crystal, system, theory, remark, quadrupole coupling C_Q of ¹⁷O [MHz]
amorphous InGaZnO4, "O atom (bonded to 2 Ga and 1 Zn at 1.83 to 2.02 Å), defect-free, quenched sample 4", LAK on r²SCAN geometries, such values missed their lab check; a learned potential made the glass, 5.69